Relaxed structures from a DFT study of Zn on Al's site at the As core of the 30° Shockley partial in AlAs (F-43m)

They can include metastable forms and reference structures, such as a clean host or a free molecule. Learned potentials proposed many of the starting structures, and made any amorphous part.

The defect in the dipole's cell (Al287As288Zn, charge -1), relaxed in r2SCAN:
576
Lattice="21.4726 -19.6914 0.9582 20.3661 19.6914 -0.876 0 0 16.0645" pbc="T T T"
As 12.512 9.421 -0.38
Al 14.849 10.229 -0.257
Al 28.769 10.239 -0.311
As 17.213 6.137 -0.21
As 24.185 6.131 -0.177
Al 19.535 6.948 -0.175
Al 26.497 6.946 -0.231
As 19.512 9.407 -0.188
As 26.465 9.402 -0.233
Al 21.833 10.222 -0.182
As 14.877 12.694 -0.229
Al 17.21 13.51 -0.153
Al 24.149 13.499 -0.174
Al 24.253 3.674 -0.121
As 21.835 12.681 -0.144
As 17.276 15.97 -0.062
As 24.172 15.957 -0.094
Al 15.205 0.398 0.042
Al 22.063 0.398 0.025
Al 19.61 16.806 -0.039
As 12.982 -0.473 0.119
Al 26.907 -2.861 0.221
Al 13.022 -2.9 0.292
As 29.341 -6.949 0.381
As 31.692 -3.596 0.369
Al 10.745 -6.295 0.469
Al 31.671 -6.081 0.472
As 10.783 -3.891 0.479
As 8.402 -7.013 0.597
Al 6.106 -2.897 0.715
Al 34.047 -2.819 0.827
As 6.135 -0.428 0.867
Al 3.905 0.445 0.967
As 41.28 -0.422 1.067
Al 38.981 0.41 1.131
As 34.212 -0.375 1.226
As 4.236 2.889 1.209
Al 6.603 3.682 1.267
As 6.655 6.147 1.373
Al 34.545 3.75 1.477
As 34.585 6.199 1.513
Al 9.002 6.937 1.547
As 11.434 2.809 1.646
As 32.237 3.022 1.635
Al 11.346 10.266 1.605
As 13.702 6.134 1.7
Al 29.954 7.009 1.658
As 29.938 9.454 1.678
As 9.588 -0.616 1.768
Al 13.753 3.668 1.767
Al 27.722 3.682 1.827
As 20.705 6.132 1.84
As 27.662 6.143 1.77
Al 16.032 6.949 1.784
Al 23.022 6.946 1.831
As 16.02 9.412 1.763
As 22.992 9.404 1.822
Al 18.348 10.226 1.819
Al 25.307 10.218 1.783
As 25.3 12.674 1.817
As 30.08 -0.428 1.918
As 18.453 2.86 1.884
As 25.419 2.859 1.891
Al 20.769 3.674 1.899
As 18.365 12.688 1.857
Al 20.688 13.508 1.874
Al 23.06 16.804 1.94
As 23.255 -0.422 2.035
Al 11.794 0.386 2.032
Al 25.56 0.402 2.002
As 20.74 15.969 1.962
As 16.311 -0.416 2.099
Al 18.607 0.406 2.053
As 18.76 -16.818 2.209
Al 21.076 -15.987 2.17
As 21.145 -13.527 2.247
Al 21.138 -6.148 2.249
As 21.079 -3.692 2.177
Al 16.435 -2.87 2.211
Al 23.395 -2.876 2.181
Al 16.528 -12.689 2.308
Al 23.469 -12.708 2.254
As 16.531 -10.235 2.332
As 23.492 -10.247 2.281
Al 18.845 -9.42 2.285
Al 25.82 -9.432 2.323
As 18.822 -6.964 2.267
As 25.812 -6.97 2.294
As 14.143 -3.717 2.313
As 28.097 -3.688 2.269
Al 30.421 -2.83 2.305
Al 32.213 0.669 2.301
Al 14.183 -6.167 2.355
Al 28.14 -6.146 2.364
Al 9.569 -3.008 2.403
As 30.495 -10.273 2.466
Al 11.894 -9.449 2.467
As 11.881 -7.004 2.5
As 32.84 -6.944 2.511
Al 7.242 -6.203 2.616
Al 35.184 -6.158 2.727
As 7.256 -3.756 2.674
Al 7.505 0.408 2.743
As 35.241 -3.697 2.816
Al 37.595 -2.886 2.911
As 2.836 -0.423 2.984
Al 0.548 0.419 3.038
As 37.819 -0.431 3.116
Al 35.518 0.374 3.216
As 7.817 2.823 3.266
As 35.665 2.856 3.445
Al 33.432 6.997 3.542
Al 10.194 3.585 3.588
As 10.18 6.074 3.585
As 12.512 9.415 3.637
Al 31.143 3.825 3.676
As 31.102 6.258 3.663
Al 12.51 6.936 3.686
Al 28.78 10.248 3.701
As 14.939 2.852 3.821
As 28.887 2.86 3.824
As 17.208 6.13 3.807
As 24.191 6.136 3.837
Al 19.534 6.945 3.842
Al 26.502 6.958 3.782
As 19.514 9.406 3.828
As 26.472 9.415 3.781
Al 14.846 10.232 3.76
Al 21.836 10.225 3.835
As 14.868 12.699 3.789
Al 24.165 13.51 3.841
As 21.946 2.857 3.916
Al 17.269 3.669 3.875
Al 24.253 3.677 3.892
As 21.847 12.687 3.871
Al 17.202 13.51 3.867
As 24.22 15.974 3.918
As 26.688 -0.42 4.044
Al 22.094 0.402 4.033
Al 28.992 0.382 3.963
As 17.258 15.97 3.963
Al 19.59 16.803 3.982
As 19.799 -0.42 4.052
Al 15.079 0.402 4.069
As 22.222 -16.81 4.174
Al 17.601 -15.995 4.231
Al 24.554 -15.983 4.182
As 17.61 -3.698 4.213
As 24.575 -3.696 4.211
Al 19.914 -2.875 4.179
Al 26.896 -2.868 4.245
As 12.743 -0.43 4.186
As 17.669 -13.53 4.301
As 24.628 -13.522 4.267
Al 19.984 -12.707 4.263
Al 26.963 -12.709 4.328
As 20.002 -10.245 4.291
As 26.996 -10.242 4.345
Al 22.322 -9.427 4.286
As 15.357 -6.98 4.345
As 22.306 -6.968 4.265
Al 17.663 -6.153 4.279
Al 24.631 -6.154 4.289
Al 12.96 -2.882 4.301
As 13.07 -10.253 4.444
Al 15.377 -9.431 4.354
Al 29.332 -9.422 4.449
As 29.345 -6.944 4.397
As 31.706 -3.587 4.381
Al 10.693 -6.145 4.493
Al 31.675 -6.076 4.485
As 10.647 -3.66 4.508
As 8.396 -6.992 4.612
Al 6.178 -2.897 4.726
Al 34.085 -2.85 4.829
As 6.433 -0.431 4.826
Al 4.097 0.413 4.949
Al 32.282 0.668 4.892
As 41.212 -0.424 5.1
Al 38.917 0.413 5.168
As 4.268 2.871 5.215
As 34.422 -0.442 5.26
Al 6.62 3.674 5.271
As 6.664 6.141 5.376
Al 34.568 3.755 5.478
As 34.594 6.203 5.532
Al 9.008 6.933 5.558
Al 11.346 10.267 5.62
As 11.393 2.788 5.697
As 32.28 2.999 5.655
As 13.692 6.118 5.723
Al 29.949 7.018 5.688
As 29.937 9.461 5.699
Al 13.738 3.648 5.802
Al 27.713 3.687 5.816
As 27.658 6.148 5.783
Al 16.027 6.941 5.801
Al 23.024 6.945 5.845
As 16.017 9.405 5.777
As 22.992 9.403 5.838
Al 18.347 10.222 5.833
Al 25.307 10.215 5.8
As 25.296 12.67 5.839
As 18.461 2.86 5.9
As 25.411 2.86 5.905
Al 20.777 3.674 5.915
As 20.708 6.132 5.855
As 18.367 12.684 5.868
Al 20.691 13.508 5.886
Al 23.068 16.809 5.941
As 16.327 -0.423 6.048
As 30.276 -0.362 5.96
Al 18.622 0.405 6.033
Al 25.529 0.403 6.033
As 20.748 15.969 5.967
As 23.234 -0.424 6.064
As 18.744 -16.816 6.227
Al 21.064 -15.985 6.189
As 21.078 -3.694 6.202
Al 16.439 -2.878 6.208
Al 23.393 -2.878 6.201
As 21.139 -13.524 6.265
Al 16.534 -12.689 6.325
Al 23.463 -12.7 6.272
As 23.492 -10.239 6.298
Al 18.847 -9.421 6.305
Al 25.822 -9.423 6.342
As 18.823 -6.965 6.29
As 25.82 -6.96 6.311
Al 21.138 -6.15 6.269
As 14.143 -3.717 6.286
As 28.122 -3.665 6.282
Al 30.451 -2.793 6.317
Al 11.661 0.387 6.264
As 16.535 -10.236 6.355
As 11.884 -7.008 6.448
Al 14.188 -6.171 6.352
Al 28.15 -6.13 6.379
As 30.497 -10.277 6.478
Al 11.895 -9.453 6.452
As 32.836 -6.944 6.528
Al 7.239 -6.214 6.645
Al 9.542 -3.009 6.64
As 7.234 -3.769 6.728
Al 35.179 -6.157 6.753
As 35.227 -3.695 6.858
Al 37.579 -2.879 6.94
As 2.872 -0.414 6.926
Al 0.575 0.419 7.005
Al 7.372 0.439 6.966
As 37.767 -0.42 7.176
As 9.544 -0.604 7.26
Al 35.467 0.435 7.305
As 7.783 2.861 7.304
As 35.664 2.893 7.474
Al 10.175 3.605 7.638
As 10.173 6.088 7.604
Al 33.426 7.006 7.557
Al 31.121 3.762 7.667
As 31.111 6.213 7.669
Al 12.507 6.941 7.707
As 12.512 9.419 7.652
Al 28.77 10.239 7.721
As 14.964 2.857 7.839
As 28.853 2.886 7.83
As 17.215 6.14 7.824
Al 26.498 6.947 7.801
As 19.514 9.409 7.845
As 26.466 9.404 7.799
Al 14.849 10.228 7.776
As 14.877 12.693 7.803
Al 29.028 0.436 7.913
As 21.945 2.856 7.936
Al 17.282 3.683 7.89
Al 24.255 3.675 7.911
As 24.186 6.132 7.855
Al 19.539 6.95 7.857
Al 21.834 10.223 7.851
As 21.837 12.683 7.888
Al 17.21 13.509 7.879
Al 24.152 13.501 7.859
As 24.175 15.959 7.937
As 26.727 -0.411 8.032
As 17.276 15.969 7.97
Al 19.61 16.806 7.994
As 12.994 -0.46 8.146
As 19.762 -0.417 8.074
Al 15.239 0.411 8.066
Al 22.068 0.399 8.057
As 22.229 -16.811 8.18
Al 24.563 -15.986 8.186
As 17.592 -3.692 8.231
As 24.584 -3.69 8.226
Al 19.9 -2.872 8.195
Al 17.607 -15.988 8.256
As 17.672 -13.526 8.321
As 24.631 -13.524 8.273
Al 19.986 -12.704 8.283
Al 26.968 -12.719 8.339
As 20.006 -10.244 8.309
Al 22.326 -9.425 8.305
As 22.312 -6.966 8.283
Al 17.652 -6.148 8.296
Al 24.636 -6.149 8.305
Al 13.022 -2.922 8.315
Al 26.907 -2.86 8.254
As 26.997 -10.249 8.358
Al 15.366 -9.425 8.37
As 15.341 -6.971 8.362
As 29.341 -6.948 8.412
As 31.692 -3.595 8.401
As 13.049 -10.231 8.462
Al 29.33 -9.425 8.461
Al 10.748 -6.302 8.503
Al 31.671 -6.08 8.503
As 10.781 -3.892 8.512
As 8.404 -7.011 8.63
Al 6.109 -2.896 8.751
Al 34.047 -2.819 8.859
As 6.158 -0.424 8.895
Al 3.919 0.444 8.996
As 41.28 -0.422 9.1
Al 38.981 0.41 9.163
As 4.24 2.889 9.24
As 34.211 -0.374 9.259
Al 6.605 3.685 9.311
As 6.656 6.149 9.403
Al 34.545 3.75 9.51
As 34.585 6.199 9.546
Al 9.002 6.942 9.58
Al 11.347 10.269 9.637
As 11.438 2.815 9.694
As 32.237 3.022 9.667
As 13.704 6.138 9.737
Al 29.955 7.01 9.691
As 29.939 9.456 9.711
As 9.611 -0.608 9.792
Al 13.759 3.673 9.815
As 27.663 6.144 9.803
Al 16.035 6.952 9.82
As 16.022 9.414 9.796
Al 25.309 10.22 9.816
As 25.302 12.677 9.85
As 18.456 2.861 9.921
As 25.419 2.859 9.924
Al 20.772 3.675 9.933
Al 27.722 3.683 9.86
As 20.707 6.133 9.873
Al 23.023 6.948 9.864
As 22.994 9.406 9.855
Al 18.349 10.228 9.851
As 18.366 12.689 9.889
Al 20.689 13.509 9.907
As 30.08 -0.428 9.951
Al 25.56 0.403 10.035
As 20.742 15.97 9.994
Al 23.063 16.805 9.973
As 16.312 -0.414 10.127
As 23.254 -0.421 10.069
Al 11.815 0.394 10.098
Al 18.608 0.407 10.08
As 18.76 -16.818 10.242
Al 21.076 -15.987 10.204
As 21.079 -3.691 10.212
Al 16.435 -2.869 10.239
Al 23.395 -2.875 10.214
As 21.145 -13.527 10.28
Al 16.528 -12.689 10.341
Al 23.469 -12.708 10.288
As 23.492 -10.247 10.315
Al 18.845 -9.42 10.319
As 18.823 -6.964 10.301
As 25.812 -6.97 10.327
Al 21.138 -6.148 10.282
As 14.142 -3.713 10.34
As 28.098 -3.687 10.302
Al 30.421 -2.83 10.338
Al 32.213 0.67 10.335
As 16.532 -10.235 10.366
Al 25.82 -9.431 10.357
Al 14.183 -6.164 10.382
Al 28.14 -6.146 10.397
Al 9.574 -3.006 10.445
As 30.495 -10.27 10.494
Al 11.894 -9.445 10.501
As 11.88 -6.998 10.537
As 32.84 -6.942 10.543
Al 7.244 -6.2 10.651
As 7.26 -3.751 10.707
Al 35.184 -6.158 10.759
As 35.241 -3.696 10.847
Al 7.516 0.42 10.782
Al 37.595 -2.885 10.943
As 2.845 -0.422 11.012
As 37.818 -0.43 11.148
Al 0.555 0.419 11.068
Al 35.517 0.374 11.248
As 7.831 2.833 11.299
As 35.665 2.857 11.478
As 10.179 6.09 11.609
Al 33.432 6.999 11.574
Al 10.214 3.601 11.658
Al 31.143 3.825 11.708
As 31.102 6.259 11.696
Al 12.51 6.943 11.724
As 12.513 9.422 11.668
Al 28.781 10.252 11.734
As 17.21 6.133 11.841
Al 26.502 6.96 11.814
As 26.473 9.417 11.814
Al 14.847 10.235 11.793
As 14.869 12.702 11.821
As 14.939 2.854 11.861
As 21.946 2.858 11.95
As 28.887 2.86 11.857
Al 17.263 3.671 11.91
Al 24.253 3.677 11.925
As 24.191 6.136 11.87
Al 19.534 6.947 11.874
As 19.515 9.408 11.861
Al 21.836 10.226 11.867
As 21.848 12.688 11.903
Al 17.203 13.511 11.899
Al 24.166 13.511 11.875
Al 28.991 0.382 11.995
As 17.26 15.972 11.994
As 24.221 15.975 11.95
Al 19.591 16.804 12.013
As 19.792 -0.418 12.085
As 26.688 -0.421 12.077
Al 15.057 0.395 12.094
Al 22.089 0.402 12.065
As 22.224 -16.81 12.205
Al 24.557 -15.984 12.215
As 17.604 -3.694 12.246
As 24.574 -3.696 12.244
Al 19.908 -2.873 12.211
As 12.751 -0.414 12.218
Al 17.601 -15.995 12.264
As 17.669 -13.529 12.334
As 24.63 -13.523 12.298
Al 19.984 -12.706 12.296
As 20.002 -10.244 12.324
Al 22.322 -9.427 12.319
As 22.306 -6.967 12.299
Al 24.63 -6.154 12.322
Al 17.659 -6.148 12.31
Al 26.896 -2.868 12.277
Al 12.959 -2.844 12.323
Al 26.966 -12.71 12.363
As 26.997 -10.242 12.377
Al 15.375 -9.425 12.386
As 15.353 -6.974 12.377
As 29.345 -6.944 12.428
As 31.707 -3.586 12.413
As 13.069 -10.251 12.477
Al 29.333 -9.422 12.481
Al 10.691 -6.126 12.529
Al 31.676 -6.076 12.517
As 8.398 -6.989 12.645
As 10.647 -3.64 12.554
Al 6.181 -2.895 12.763
Al 34.085 -2.849 12.862
As 6.442 -0.431 12.86
Al 32.282 0.669 12.924
Al 4.106 0.412 12.982
As 41.214 -0.423 13.129
Al 38.919 0.413 13.199
As 4.269 2.871 13.247
As 34.422 -0.441 13.292
Al 6.624 3.668 13.308
As 6.668 6.138 13.408
Al 34.568 3.756 13.51
As 34.594 6.203 13.564
Al 9.011 6.936 13.59
As 11.386 2.787 13.708
As 32.28 3 13.687
Al 29.949 7.02 13.72
As 29.936 9.462 13.731
Al 11.347 10.269 13.653
Al 13.697 3.648 13.826
Al 27.712 3.687 13.849
As 13.697 6.124 13.754
As 27.658 6.148 13.815
Al 16.025 6.945 13.833
As 16.02 9.41 13.81
Al 25.305 10.213 13.833
As 18.458 2.86 13.933
As 25.411 2.86 13.937
Al 20.772 3.673 13.948
As 20.707 6.131 13.888
Al 23.023 6.944 13.878
As 22.991 9.401 13.871
Al 18.348 10.225 13.866
As 18.368 12.686 13.901
As 25.293 12.667 13.871
Al 20.691 13.509 13.918
As 30.276 -0.362 13.993
As 20.748 15.97 13.999
Al 23.069 16.81 13.974
As 16.314 -0.417 14.082
As 23.23 -0.424 14.096
Al 18.607 0.405 14.067
Al 25.526 0.402 14.065
Al 21.065 -15.986 14.221
As 21.074 -3.692 14.234
Al 16.426 -2.869 14.24
Al 23.389 -2.877 14.233
As 18.745 -16.816 14.259
As 21.14 -13.524 14.296
Al 23.464 -12.7 14.304
As 23.493 -10.239 14.33
Al 18.846 -9.418 14.337
As 18.82 -6.962 14.322
As 25.82 -6.96 14.343
Al 21.136 -6.148 14.301
As 14.131 -3.706 14.315
As 28.123 -3.666 14.314
Al 30.451 -2.793 14.35
Zn 11.654 0.395 14.298
Al 16.533 -12.686 14.357
As 16.533 -10.232 14.387
Al 25.823 -9.424 14.374
Al 14.183 -6.156 14.382
Al 28.151 -6.131 14.412
As 30.497 -10.274 14.51
Al 11.894 -9.447 14.483
As 11.882 -7.004 14.479
As 32.837 -6.942 14.56
Al 7.235 -6.215 14.677
Al 9.53 -2.972 14.692
Al 35.18 -6.156 14.785
As 7.232 -3.775 14.762
As 35.228 -3.694 14.89
Al 37.58 -2.878 14.971
As 2.871 -0.414 14.955
Al 0.575 0.419 15.036
Al 7.383 0.417 15.016
As 37.768 -0.419 15.208
As 9.549 -0.588 15.314
Al 35.468 0.435 15.337
As 7.781 2.851 15.337
As 35.664 2.893 15.506
Al 10.181 3.603 15.628
As 10.169 6.091 15.639
Al 33.426 7.007 15.588
Al 31.121 3.762 15.699
As 31.111 6.213 15.701
Al 12.504 6.941 15.732
Al 29.027 0.435 15.945
As 14.951 2.85 15.859
As 28.853 2.885 15.862
Al 17.265 3.677 15.918
As 21.943 2.855 15.968
As 19.756 -0.416 16.107
As 26.726 -0.411 16.063
As 22.23 -16.811 16.211
Al 24.564 -15.986 16.217
Al 19.894 -2.871 16.227
Al 17.608 -15.988 16.288
As 24.632 -13.525 16.305
Al 19.986 -12.704 16.314
As 20.006 -10.243 16.34
Al 22.326 -9.425 16.336
As 22.311 -6.966 16.314
Al 17.648 -6.144 16.328
Al 24.635 -6.149 16.336
As 17.585 -3.688 16.262
As 24.583 -3.691 16.257
As 17.672 -13.525 16.352
Al 26.971 -12.721 16.369
As 26.998 -10.251 16.391
Al 15.363 -9.42 16.402
As 15.336 -6.965 16.393
As 13.049 -10.23 16.492
Al 29.332 -9.427 16.495
